At the PBEsol level, InGa3Sb4 (space group Cm) shows a shear modulus (Hill average) of 27.43 GPa, a Young's modulus (Hill average) of 69.29 GPa, a Poisson's ratio (Hill average) of 0.263, a Vickers hardness (empirical estimate) of 4.142 GPa, a longitudinal speed of sound in a polycrystal of 3.900 km/s and a transverse speed of sound in a polycrystal of 2.211 km/s.
At the PBEsol level, Pb3ZnTe4 (space group C2/m) shows a shear modulus (Hill average) of 16.00 GPa, a Young's modulus (Hill average) of 43.13 GPa, a Poisson's ratio (Hill average) of 0.348, a longitudinal speed of sound in a polycrystal of 2.896 km/s, a transverse speed of sound in a polycrystal of 1.400 km/s and an elastic Debye temperature of 150.0 K.
At the PET-OMAD-S (machine-learned potential) level, Ga5N2P3 (space group Imm2) shows a shear modulus (Hill average) of 57.68 GPa, a Young's modulus (Hill average) of 145.7 GPa, a Poisson's ratio (Hill average) of 0.263, a Vickers hardness (empirical estimate) of 8.709 GPa, a longitudinal speed of sound in a polycrystal of 6.086 km/s and a transverse speed of sound in a polycrystal of 3.452 km/s.
At the r2SCAN level, AgInTe2 (space group P-4m2) shows a shear modulus (Hill average) of 14.17 GPa, a Young's modulus (Hill average) of 38.23 GPa, an elastic constant C11 of 66.30 GPa, an elastic constant C12 of 24.46 GPa and an elastic constant C13 of 36.16 GPa.
According to PET-MAD-S 1.6 (machine-learned potential), Zr2Ta3Al (space group Cmmm) has a shear modulus (Hill average) of 49.43 GPa, a Young's modulus (Hill average) of 131.2 GPa, a highest zone-centre vibration of the computed cell of 312.4 cm⁻¹, a Poisson's ratio (Hill average) of 0.327, a longitudinal speed of sound in a polycrystal of 4.198 km/s and a transverse speed of sound in a polycrystal of 2.130 km/s.
According to PET-OMAD-S+D3(BJ) (machine-learned potential), BaSrCa2S4 (space group Cmmm) has a shear modulus (Hill average) of 34.84 GPa, a Young's modulus (Hill average) of 87.45 GPa, a highest zone-centre vibration of the computed cell of 286.4 cm⁻¹, an energy of mixing from BaSr3S4 and BaCa3S4 in the Cmmm structure of 37.44 meV/atom, a Poisson's ratio (Hill average) of 0.255 and a longitudinal speed of sound in a polycrystal of 5.444 km/s.
According to SevenNet-0 (machine-learned potential), Mn3CoB2 (space group Fmm2) has a shear modulus (Hill average) of 90.76 GPa, a Young's modulus (Hill average) of 238.6 GPa, a highest zone-centre vibration of the computed cell of 558.7 cm⁻¹, a Poisson's ratio (Hill average) of 0.315, a longitudinal speed of sound in a polycrystal of 6.630 km/s and a transverse speed of sound in a polycrystal of 3.449 km/s.
According to PET-OMAD-S (machine-learned potential), SnPbSi2CGe3 (space group Cm) has a shear modulus (Hill average) of 32.76 GPa, a Young's modulus (Hill average) of 84.94 GPa, a highest zone-centre vibration of the computed cell of 664.6 cm⁻¹, an energy of mixing from Sn2Si2CGe3 and Pb2Si2CGe3 in the Cm structure of 10.70 meV/atom, a Poisson's ratio (Hill average) of 0.296 and a longitudinal speed of sound in a polycrystal of 4.413 km/s.
At the MACE-MPA-0 (machine-learned potential) level, Sr2SnSe3 (space group P-3m1) shows a shear modulus (Hill average) of 25.67 GPa, a Young's modulus (Hill average) of 64.08 GPa, an elastic constant C11 of 75.97 GPa, an elastic constant C12 of 22.21 GPa, an elastic constant C13 of 30.38 GPa and an elastic constant C33 of 63.79 GPa.
According to PBEsol, Cd2SnSiAs4 (space group I-4) has a shear modulus (Hill average) of 27.17 GPa, a Young's modulus (Hill average) of 70.84 GPa, a highest zone-centre vibration of the computed cell of 368.0 cm⁻¹, a Poisson's ratio (Hill average) of 0.304, a longitudinal speed of sound in a polycrystal of 4.228 km/s and a transverse speed of sound in a polycrystal of 2.244 km/s.
At the PBEsol level, CsKAgSb (space group Ama2) shows a shear modulus (Hill average) of 6.45 GPa, a Young's modulus (Hill average) of 17.18 GPa, a highest zone-centre vibration of the computed cell of 194.0 cm⁻¹, a Poisson's ratio (Hill average) of 0.332, a longitudinal speed of sound in a polycrystal of 2.386 km/s and a transverse speed of sound in a polycrystal of 1.198 km/s.
According to PET-OMAD-S (machine-learned potential), AuInTeSe (space group P1) has a shear modulus (Hill average) of 11.30 GPa, a Young's modulus (Hill average) of 29.53 GPa, a highest zone-centre vibration of the computed cell of 219.2 cm⁻¹, an energy of mixing from AuInTe2 and AuInSe2 in the P1 structure of 7.264 meV/atom, a Poisson's ratio (Hill average) of 0.307 and a longitudinal speed of sound in a polycrystal of 2.281 km/s.
At the MACE-MPA-0 (machine-learned potential) level, Zn2ZrO4 (space group C2/m) shows a shear modulus (Hill average) of 40.88 GPa, a Young's modulus (Hill average) of 111.0 GPa, a Poisson's ratio (Hill average) of 0.358, a longitudinal speed of sound in a polycrystal of 6.080 km/s, a transverse speed of sound in a polycrystal of 2.860 km/s and an elastic Debye temperature of 401.8 K.
At the PET-MAD-S 1.6 (machine-learned potential) level, BaRaSr4S6 (space group C2/m) shows a shear modulus (Hill average) of 30.64 GPa, a Young's modulus (Hill average) of 76.67 GPa, a highest zone-centre vibration of the computed cell of 267.6 cm⁻¹, an energy of mixing from RaSr2S3 and BaSr2S3 in the P-3m1 structure of -2.440 meV/atom, a Poisson's ratio (Hill average) of 0.251 and a longitudinal speed of sound in a polycrystal of 4.682 km/s.
At the PET-OMat-S+D3(BJ) (machine-learned potential) level, Na2ThBrCl5 (space group Cm) shows a shear modulus (Hill average) of 6.35 GPa, a Young's modulus (Hill average) of 16.27 GPa, a highest zone-centre vibration of the computed cell of 280.0 cm⁻¹, an energy of mixing from Na2ThBr6 and Na2ThCl6 in the P-31m structure of 1.341 meV/atom and a Poisson's ratio (Hill average) of 0.280.
At the PET-OMat-S (machine-learned potential) level, Cd2B (space group P-3m1) shows a shear modulus (Hill average) of 19.20 GPa, a Young's modulus (Hill average) of 52.77 GPa, an elastic constant C11 of 130.8 GPa, an elastic constant C12 of 54.37 GPa, an elastic constant C13 of 55.24 GPa and an elastic constant C33 of 71.18 GPa.
At the WC level, Sr2Ge (space group Fm-3m) shows a shear modulus (Hill average) of 17.65 GPa, a Young's modulus (Hill average) of 44.17 GPa, an elastic constant C11 of 65.50 GPa, an elastic constant C12 of 11.63 GPa and an elastic constant C44 of 13.21 GPa.
At the PBEsol level, Y2PtAu (space group P4/mmm) shows a shear modulus (Hill average) of 37.29 GPa, a Young's modulus (Hill average) of 100.3 GPa, an elastic constant C11 of 159.8 GPa, an elastic constant C12 of 81.42 GPa, an elastic constant C13 of 84.82 GPa and an elastic constant C33 of 147.4 GPa.
According to Hartree-Fock, Bi2ScAlO6 (space group R3) (remark: doubtful) has a shear modulus (Hill average) of 45.06 GPa, a Young's modulus (Hill average) of 117.8 GPa, a highest zone-centre vibration of the computed cell of 790.2 cm⁻¹, an energy of mixing from BiAlO3 and BiScO3 in the R3c structure of 22.73 meV/atom, a Poisson's ratio (Hill average) of 0.307 and a longitudinal speed of sound in a polycrystal of 4.708 km/s.
At the PET-OMat-S (machine-learned potential) level, Ta3W6NbMo2 (space group Immm) shows a shear modulus (Hill average) of 94.90 GPa, a Young's modulus (Hill average) of 252.8 GPa, a highest zone-centre vibration of the computed cell of 248.3 cm⁻¹, an energy of mixing from TaW2Mo and TaW2Nb in the Immm structure of -4.202 meV/atom, a Poisson's ratio (Hill average) of 0.332 and a longitudinal speed of sound in a polycrystal of 4.857 km/s.
At the PET-OMat-S (machine-learned potential) level, Sn4STe3 (space group C2/m) shows a shear modulus (Hill average) of 21.15 GPa, a Young's modulus (Hill average) of 54.21 GPa, a Poisson's ratio (Hill average) of 0.281, a longitudinal speed of sound in a polycrystal of 3.401 km/s, a transverse speed of sound in a polycrystal of 1.875 km/s and an elastic Debye temperature of 198.7 K.
At the MACE-MPA-0 (machine-learned potential) level, Ca3Zr2TiN6 (space group C2/m) shows a shear modulus (Hill average) of 113.0 GPa, a Young's modulus (Hill average) of 274.3 GPa, a Poisson's ratio (Hill average) of 0.213, a longitudinal speed of sound in a polycrystal of 8.156 km/s, a transverse speed of sound in a polycrystal of 4.924 km/s and an elastic Debye temperature of 691.1 K.
According to SevenNet-0 (machine-learned potential), Hf2VRh9 (space group P-3m1) has a shear modulus (Hill average) of 59.76 GPa, a Young's modulus (Hill average) of 164.7 GPa, a highest zone-centre vibration of the computed cell of 193.6 cm⁻¹, an energy of mixing from VRh3 and HfRh3 in the Pm-3m structure of 2.038 meV/atom, a Poisson's ratio (Hill average) of 0.378 and a longitudinal speed of sound in a polycrystal of 4.955 km/s.
According to SevenNet-l3i5 (machine-learned potential), Au2AgPd3In2 (space group C222) has a shear modulus (Hill average) of 20.35 GPa, a Young's modulus (Hill average) of 57.83 GPa, a Poisson's ratio (Hill average) of 0.421, a longitudinal speed of sound in a polycrystal of 3.473 km/s, a transverse speed of sound in a polycrystal of 1.286 km/s and an elastic Debye temperature of 166.7 K.
At the PET-MAD-S 1.6 (machine-learned potential) level, CsCaLaI6 (space group P312) shows a shear modulus (Hill average) of 2.93 GPa, a Young's modulus (Hill average) of 7.88 GPa, an elastic constant C11 of 16.52 GPa, an elastic constant C12 of 9.22 GPa, an elastic constant C13 of 6.90 GPa and an elastic constant C33 of 7.13 GPa.
According to PET-MAD-S 1.6 (machine-learned potential), Zn6SSe4Te (space group P3m1) has a shear modulus (Hill average) of 28.77 GPa, a Young's modulus (Hill average) of 74.40 GPa, an elastic constant C11 of 99.65 GPa, an elastic constant C12 of 42.92 GPa, an elastic constant C13 of 33.90 GPa and an elastic constant C33 of 118.6 GPa.
At the PBEsol level, MgSc2O4 (space group Imma) shows a shear modulus (Hill average) of 62.98 GPa, a Young's modulus (Hill average) of 167.0 GPa, a Poisson's ratio (Hill average) of 0.326, a longitudinal speed of sound in a polycrystal of 8.208 km/s and a transverse speed of sound in a polycrystal of 4.170 km/s.
According to PET-OMat-S (machine-learned potential), Sn4GePb3 (space group Pmm2) has a shear modulus (Hill average) of 13.45 GPa, a Young's modulus (Hill average) of 35.45 GPa, a Poisson's ratio (Hill average) of 0.318, a longitudinal speed of sound in a polycrystal of 2.788 km/s, a transverse speed of sound in a polycrystal of 1.442 km/s and an elastic Debye temperature of 143.6 K.
According to PBEsol, Li2GaO2F (space group P-3m1) has a shear modulus (Hill average) of 71.38 GPa, a Young's modulus (Hill average) of 176.7 GPa, an elastic constant C11 of 273.8 GPa, an elastic constant C12 of 80.16 GPa and an elastic constant C13 of 38.02 GPa.
At the PBEsol level, BaScAl (space group I4/mmm) shows a shear modulus (Hill average) of 18.41 GPa, a Young's modulus (Hill average) of 46.03 GPa, an elastic constant C11 of 64.00 GPa, an elastic constant C12 of 10.28 GPa, an elastic constant C13 of 18.77 GPa and an elastic constant C33 of 52.71 GPa.
According to PBEsol, SnGe2SiO8 (space group P-4) has a shear modulus (Hill average) of 13.55 GPa, a Young's modulus (Hill average) of 34.02 GPa, an elastic constant C11 of 51.76 GPa, an elastic constant C12 of -8.55 GPa and an elastic constant C13 of 20.59 GPa.
At the PET-OMat-S (machine-learned potential) level, Cu2CdGeSeS3 (space group P1) shows a shear modulus (Hill average) of 25.96 GPa, a Young's modulus (Hill average) of 68.57 GPa, a highest zone-centre vibration of the computed cell of 324.8 cm⁻¹, an energy of mixing from Cu2CdGeSe4 and Cu2CdGeS4 in the I-4 structure of 3.598 meV/atom, a Poisson's ratio (Hill average) of 0.321 and a longitudinal speed of sound in a polycrystal of 4.541 km/s.